Calculations on a boron-for-nitrogen substitution (B_N) (next to 2 Ti and 4 Zr) in TiZr4HfN6 in Pm (1-in-12 replacement) with r2SCAN yield a density of states within about 0.4 eV of the Fermi level of 0.322 states/eV per atom.